{"formula": "IGZO", "sg": "#10", "case": "Zn_Ga–Hᵢ, Ga and Zn ordered in rows, charge +1, spin 1/2, about C1 symmetry", "xc": "PBEsol on HSE06 geometries", "spin population summed over all Ga atoms [electrons]": -0.01, "spin population summed over all H atoms [electrons]": 0.00, "spin population summed over all In atoms [electrons]": 0.00, "spin population summed over all O atoms [electrons]": 0.89, "spin population summed over all Zn atoms [electrons]": 0.12}
{"formula": "gaseous PdI⁺", "case": "triplet, cation of: palladium monoiodide", "xc": "PBE0-D3(BJ)//ωB97X-D3(BJ)", "remark": "the singlet is spin-contaminated, so the true gap is probably about twice this; a ground state's spin is unsure", "electronic energy of the singlet state with respect to the triplet state [eV]": 0.10}
{"formula": "diamond-cubic germanium", "case": "B_Ge–Si_Ge, at the measured lattice, charge -1", "xc": "r²SCAN", "remark": "such values missed their lab check; one k-point can split like atoms by about 0.3 eV", "initial-state Ge 2p BE shift vs. the perfect crystal (avg. of 3 atoms, 2.7 Å from defect center) [eV]": -0.23, "initial-state Ge 2p BE shift vs. the perfect crystal (avg. of 3 atoms, 3.0 Å from defect center) [eV]": -0.23, "initial-state Ge 2p BE shift vs. the perfect crystal (avg. of 6 atoms, 4.1 Å from defect center) [eV]": -0.23, "initial-state Ge 2p BE shift vs. the perfect crystal (avg. of 2 atoms, 4.8 Å from defect center) [eV]": -0.20}
{"formula": "amorphous 3:1:2 indium-gallium-zinc oxide", "case": "In atom (bonded to 5 O; 3.73 Å from the defect) at an O vacancy (charge +2; the missing O was bonded to 3 In and 1 Ga; nearest metals Ga at 2.2 Å, In at 2.3 Å, In at 2.4 Å, In at 2.5 Å and Zn at 3.2 Å)", "xc": "LAK on r2SCAN geometries", "remark": "such values missed their lab check, which had only other elements; a learned potential made the glass", "¹¹⁵In C_Q [MHz]": 216}
{"formula": "gas-phase reaction ZrCp(OiPr)3 → ZrCpH(OiPr)2 + Me2CO", "xc": "r2SCAN-D4//PBE0-D3(BJ)", "remark": "not checked against measurements", "enthalpy change of the reaction at 298 K [kJ mol⁻¹]": 205.4}
{"formula": "Al-doped 180° (100) domain wall (Al on the Hf site) in the polar orthorhombic Pca2_1 phase of HfO₂", "case": "with the tetragonal pattern reversed and the polar layers in register, charge -1, defect at (0, 0, 0) of the non-polar parent's cell, one defect per 51 Å² of wall", "xc": "LDA on r2SCAN+rVV10 geometries", "remark": "not checked against measurements; uncorrected for its images' field, which can attract the wall", "energy difference between the two domains (absolute value) [eV]": 0.003}
{"formula": "gas-phase dissociative ionization e⁻ + Nb(NtBu)Cl2 → NbCl2⁺ + NtBu + 2 e⁻", "xc": "PBE0-D3(BJ)//ωB97X-D3(BJ)", "remark": "not checked against measurements", "thermodynamic threshold energy at 0 K [eV]": 13.26}
{"formula": "amorphous In-Ga-Zn oxide (In:Ga:Zn = 2:1:1)", "case": "In atom (bonded to 6 O at 2.09 to 2.53 Å), defect-free, quenched sample 6", "xc": "r2SCAN with semicore states", "remark": "such values missed their lab check, which had only other elements; a learned potential made the glass; the sign means little, as η is near 1", "¹¹⁵In C_Q [MHz]": -229}
{"formula": "reaction RuCp2* + O* → Ru(Cp)* + cyclo[CH(O)CHCHCHCH]* on Ru(10-15)", "xc": "rev-vdW-DF2", "remark": "this method missed its lab check; only an estimate, as no saddle converged", "ΔE‡ from the separately adsorbed reactants [eV]": 2.10}
{"formula": "gaseous MoO2Cl", "case": "10 Pa in 100 Pa of N2", "xc": "unimolecular rate theory on ωB97M(2)//PBE0-D3(BJ)", "remark": "the same calculation in ωB97M-V missed its lab check on main-group rates", "log10 of the upper limit to the total single-step unimolecular decomposition rate in s⁻¹ at 100 °C": -48.9, "log10 of the upper limit to the total single-step unimolecular decomposition rate in s⁻¹ at 200 °C": -35.9, "log10 of the upper limit to the total single-step unimolecular decomposition rate in s⁻¹ at 300 °C": -27.5, "log10 of the upper limit to the total single-step unimolecular decomposition rate in s⁻¹ at 400 °C": -21.6}
{"formula": "perovskite-type SrTiO₃ in which calcium replaces 4 of the strontium atoms in 8 formula units", "case": "one quasi-random cell, (001) film at 0% biaxial strain, space group Pm", "xc": "PBEsol", "remark": "not checked against measurements; the perovskite cell's tilts and polarity may come from its cation order; for one orientation of the dopants", "elastic strain energy relative to the stress-free state [meV per formula unit]": 4.6}
{"formula": "antipolar orthorhombic (Pbca) ZrO₂ doped with 3.12 cat.% Ba, charge-compensated by oxygen vacancies on 1.56% of the O sites", "case": "clamped to the polar phase's (001) plane at -3% biaxial strain, in its own lowest orientation, one quasi-random Zr31BaO63 cell", "xc": "r²SCAN", "remark": "not checked against measurements", "shortest cell edge in the pseudocubic setting [Å]": 4.922, "intermediate edge length of the pseudocubic cell [Å]": 5.149, "largest of the three pseudocubic cell lengths [Å]": 5.339}
{"formula": "Ta-terminated rock-salt TaN(111) barrier layer of 11 atomic planes between bcc W(110) leads", "case": "listed from the bottom up, matched at 6:5:6 surface cells, strained by up to 1.3%, each crystal's close-packed rows turned from the last one's by 19° then 19°", "xc": "r²SCAN", "remark": "an idealized interface", "spacing between the terminal TaN plane and the first plane of the upper W [Å]": 2.40, "minimum N-W distance at the interface between the TaN and the upper W [Å]": 3.66, "minimum Ta-W distance at the interface between the TaN and the upper W [Å]": 2.64}
{"formula": "palladium phosphide (Pd₁₅P₂)", "sg": "#148", "xc": "rev-vdW-DF2", "remark": "not checked against measurements; counts from a falsely ferromagnetic state of an element", "ΔH_f(298 K) from Pd(s) and P(s, black), harmonic approximation [eV atom⁻¹]": -0.245}
{"formula": "wurtzite gallium nitride", "case": "Pd_Ga, in its lowest form at each charge", "xc": "DD-r2SCAN", "remark": "not checked against measurements", "relaxation volume at charge +1, Fermi level at the top of the valence band [Å3]": 4.8, "relaxation volume in charge state +1 with the Fermi level at the conduction band minimum [Å3]": 10.8, "dE_f/dε_∥ ((001) biaxial strain, tension positive, charge state +1, E_F = E_VBM) [meV/%]": -193, "strain coefficient of the formation energy for uniaxial stress along [100], tension positive, charge state q = +1, E_F = VBM [meV/%]": -65}
{"formula": "amorphous In-Ga-Zn oxide (In:Ga:Zn = 5:1:3)", "case": "O atom (bonded to 1 In and 3 Zn; 2.66 Å from the defect) at interstitial H (charge +1; as a hydroxyl; nearest metals Zn at 2.3 Å, In at 2.6 Å, In at 2.7 Å, In at 2.7 Å and Zn at 3.0 Å)", "xc": "HSE06 on r2SCAN geometries", "remark": "such values missed their lab check; a learned potential made the glass", "¹⁷O quadrupolar coupling constant C_Q [MHz]": -2.55}
{"formula": "zinc-blende SiGe", "sg": "F-43m", "case": "vacancy of Ge next to interstitial F, an ordered alloy, net spin 0 μB at charge +1 and 1 μB at charge 0", "xc": "HISS", "remark": "the same atoms are lower as another defect; one charge is never the lowest (negative U); from an extrapolated curve; such barriers missed their lab check, and real ones can be far lower", "classical barrier to hole trapping by the defect in charge state 0, from configuration-coordinate curves [eV]": 0.00}
{"formula": "formation of Ta(HCl)NCl₂* from Ta(NH)Cl₃* on the N-terminated (10-11) facet of ε-phase TaN", "xc": "harmonic transition-state theory on r2SCAN+rVV10//rev-vdW-DF2", "remark": "the same calculation in rev-vdW-DF2 missed its lab check on barriers; no saddle, and the path may rise further", "log10(k_1/s⁻¹), forward step, T = 200 °C": -6.1, "log10(k_1/s⁻¹), forward step, T = 300 °C": -2.6, "log10(k_1/s⁻¹), forward step, T = 400 °C": -0.1, "log10 of the reverse rate constant in s⁻¹ at 300 °C": 10.7}
{"formula": "Fd-3m germanium host with indium impurities at 3.12% occupancy of the Ge site (1.4×10²¹ cm⁻³)", "case": "periodic array of neutral dopants, at the undoped r2SCAN lattice, no spin-orbit coupling, conduction band edge taken at L", "xc": "LAK on r2SCAN geometries", "remark": "not checked against measurements", "valence band edge shift due to doping (lowest split component) [eV]": -1.041, "weight of the lowest split VBM level in the spectral function [%]": 7, "doping-induced shift of the second-lowest sublevel of the split valence band edge [eV]": 0.233, "second-lowest-sublevel spectral weight of the split valence band edge E_v [%]": 91}
{"formula": "gaseous Se(OEt)⁺", "case": "triplet, cation of: ethoxoselenium", "xc": "r2SCAN-D4//ωB97X-D3(BJ)", "remark": "the singlet is spin-contaminated, so the true gap is probably about twice this", "electronic energy of the singlet state with respect to the triplet state [eV]": 0.24}
{"formula": "gaseous SiH3(NEtMe)", "case": "name: (ethylmethylamino)silane", "xc": "ωB97M-V//ωB97X-D3(BJ)", "N 2p weight in the hole orbital created by vertical ionization [%]": 68, "H 1s weight in the hole orbital created by vertical ionization [%]": 21, "C 2p weight in the hole orbital created by vertical ionization [%]": 8, "RMS radius of the vertically ionized orbital [Å]": 1.6}
{"formula": "shorted capacitor of (0001)-oriented wurtzite-type AlN with (001)-oriented, IrO₂-terminated SrIrO₃ electrodes", "case": "8 cation planes thick, cubic perovskite SrIrO3 strained to fit the film, single domain", "xc": "spin-polarized r2SCAN+rVV10 on geometries relaxed without spin", "remark": "the same calculation in HSE06 missed its lab check; an electrode reconstructed; an interface reacted", "Schottky barrier for electrons Φ_Bn (P away from the contact) [eV]": 3.42, "φ_Bn at the interface where P points from the film into the electrode [eV]": 2.99, "hole Schottky barrier height with polarization pointing away from the interface [eV]": 1.49, "hole Schottky barrier height with polarization pointing toward the interface [eV]": 1.92}
{"formula": "In₂O₃ (Ia-3) doped with tungsten to 9.5×10²⁰ cm⁻³ (3.12% of the indium sites)", "case": "periodic array of neutral dopants, site beside 6 O, at the undoped r2SCAN lattice, second-lowest competing form, moved to the site beside 6 O, site symmetry -3", "xc": "r²SCAN", "remark": "not checked against measurements", "energy relative to the preferred form with site symmetry 2 [eV]": 0.66, "mean W nearest-neighbour bond length [Å]": 2.003, "displacement Δr of W relative to the host lattice site [Å]": 0.00}
{"formula": "orthorhombic NiSiTi", "case": "r2SCAN structure, axes b < a < c", "xc": "PBEsol + Boltzmann transport with a constant relaxation time", "remark": "the same calculation in r2SCAN missed its lab check on Hall coefficients for a constant mean free path", "ordinary R_H at 295 K (H ∥ a, low-field limit, negative if electron-like) [×10⁻¹⁰ m³/C]": -125, "ordinary low-field Hall coefficient R_H for B ∥ b at 295 K (negative for electrons) [×10⁻¹⁰ m³/C]": 36.4, "ordinary Hall resistivity per unit field ρ_H/B at 295 K for weak B along c (negative for electron-like conduction) [×10⁻¹⁰ m³/C]": 15.2, "direction-averaged ordinary low-field Hall coefficient R_H at 295 K (negative for electrons) [×10⁻¹⁰ m³/C]": -24.5}